DFT results

monoclinic C12H8Cl2N4Pd [P21/c, #14] was studied in r²SCAN+rVV10 shifted to the HSE06 gap, where its photon energy at which the direct absorption coefficient reaches 10 μm⁻¹ equals 4.39 eV.

Within r²SCAN shifted to the HSE06 gap, K4AmO4 [C2/m] is found to have a photon energy at which the direct absorption coefficient reaches 10 μm⁻¹ of 2.80 eV.

C20H12FeN8Pd [P-1] was studied in r²SCAN+rVV10 shifted to the HSE06 gap, where its photon energy at which the direct absorption coefficient reaches 10 μm⁻¹ equals 3.38 eV.

Within r²SCAN+rVV10 shifted to the HSE06 gap, monoclinic Ca5AgCl12 [C2/m, #12] is found to have a photon energy at which the direct absorption coefficient reaches 10 μm⁻¹ of 3.94 eV.